DFT results

With r²SCAN+rVV10, we obtain for the etch step (*Ge)(*Si)(*SiH)Ge(OH) + H2O(g) → (*Si)(*SiH)Ge(OH)2 + *GeH (H2O breaking the Ge-Ge back bond) on H/Si₀.₅Ge₀.₅(100)-(2×1) at a coverage of one H on each dimer atom (Ge centre, starting bond lengths Ge–O 1.81 Å, Ge–Si 2.40 Å, Ge–Si 2.47 Å, Ge–Ge 2.45 Å, 2.45 Å bond cleaved, surface area per cell 1.22 nm²) (remark: one random arrangement of the alloy) a zero-point energy term ΔZPE in the reaction barrier from the adsorbed state of -0.12 eV, a zero-point vibrational energy (ZPVE) contribution to the transition state energy relative to isolated reactants of -0.05 eV, a vibrational zero-point correction to ΔE_ads of the unreacted molecule of 0.07 eV and a ZPE correction to ΔE_rxn (product relative to separated reactants) of 0.00 eV.
With r²SCAN+rVV10, we obtain for the reaction O-AlMeCl* + H2O2 → O-AlCl(OOH)* + CH4 (co-reactant's ligand exchange; following O-H* + AlMe2Cl → O-AlMeCl* + CH4; the grafted Al is bonded to one O and one OH of the surface) on low-cristobalite SiO₂(101) carrying 4.9 single (Q³) SiOH groups per 100 Å² (simulation box cross-sectional area: 1.63 nm2) a vibrational zero-point contribution to the energy barrier from the adsorbed state of -0.14 eV, a ZPE contribution to the barrier height measured from the separated reactants of -0.07 eV, a ΔZPE_ads (pre-reaction state) of 0.07 eV and a vibrational zero-point energy of the separated products relative to the separated reactants of 0.00 eV.
With r²SCAN+rVV10, we obtain for the etch step (*Si)(*SiH)Si(OH)2 + H2O(g) + H2O(g) → (*Si)Si(OH)3 + *SiH2 + H2O(g) (H2O breaking the Si-Si chain bond, with a second H2O as the proton's relay; once the site has reacted with 1 H2O) on Si(110), with one H on each top Si atom (1.25 nm² cell) a zero-point energy term ΔZPE in the reaction barrier from the adsorbed state of -0.10 eV, a zero-point vibrational energy (ZPVE) contribution to the transition state energy relative to isolated reactants of 0.08 eV, an E_coads(with ZPE) − E_coads(without ZPE) for both molecules before reaction of 0.18 eV and a vibrational zero-point energy of the separated products relative to that of the separated reactants of 0.03 eV.
With r²SCAN+rVV10, we obtain for the reaction PH3(g) → PH2* + H* (dissociative adsorption) at two neighbouring top atoms (bare Si and bare Si) on otherwise H-covered 4H-SiC(0001) (slab model with a 0.98 nm² lateral cell) a ZPE shift of the forward reaction barrier, from the adsorbed state of -0.04 eV.
With r²SCAN+rVV10, we obtain for the etch step HF(g) → F (on 1 In) + H (on 1 P) (HF splitting its H-F bond, starting over In and P) on clean InP(110) surface (simulation box with 1.47 nm² in-plane area) a zero-point energy term ΔZPE in the reaction barrier from the adsorbed state of -0.12 eV, a zero-point vibrational energy (ZPVE) contribution to the transition state energy relative to isolated reactants of -0.08 eV, a vibrational zero-point correction to ΔE_ads of the unreacted molecule of 0.04 eV and a ZPE correction to ΔE_rxn (product relative to separated reactants) of 0.01 eV.
Calculations on the etch step (*N)2(*NH)Si(CF3) + HCl(g) → (*N)2(*NH)SiCl + CHF3(g) (HCl replacing CF3) on β-Si₃N₄(0001) slab capped with 6.0 NH₂/nm² and 6.0 NH/nm² (simulation box with 1.50 nm² in-plane area) with r²SCAN+rVV10 (remark: a proton is already shared or passed in the adsorbed state) yield a zero-point energy term ΔZPE in the reaction barrier from the adsorbed state of -0.19 eV and a vibrational zero-point correction to ΔE_ads of the unreacted molecule of 0.16 eV.
With r²SCAN+rVV10, we obtain for the reaction SiCl3* → SiCl2* + Cl* (decomposition of an adsorbed fragment; the group's Cl moves to a surface Ge atom that is bonded to its site, and its Si atom bonds to a surface Ge atom that is bonded to its site) at neighbouring atoms of two dimers in one row (Ge-SiCl3 and Ge-Cl) on otherwise unpassivated Ge(001)-(2×1) (slab model with a 2.56 nm² lateral cell) a ZPE correction to the barrier of -0.02 eV.
With r²SCAN+rVV10, we obtain for the reaction SiH2Cl2(g) → SiHCl2* + H* (dissociative adsorption; SiHCl2 goes to the Sn atom and H to the Ge atom) at the two atoms of one dimer (bare Ge and bare Sn) on otherwise H-covered Ge(001)-2×1 (2.56 nm² cell) (remark: the saddle may be that of another motion) a zero-point vibrational energy correction to Ea, relative to an intermediate of -0.08 eV and a zero-point vibrational energy (ZPVE) correction to the TS energy, relative to the separated reactants of -0.05 eV.